DFT results

| Compound | Space group | Theory | Energy below which phonons contribute half of the electrical resistivity at 77 K [meV] |
|---|---|---|---|
| β-molybdenum digermanide | - | r²SCAN | 23 |
| Ti2V3C4 | C2/m | r²SCAN | 26 |